First-principles data

Substitutional Ag on the Zn site (Ag(Zn)) in intermetallic CaScZn4 in F-43m (1/16 substitution) was studied in DFT-HSE06, where its substitution energy equals 0.11 eV.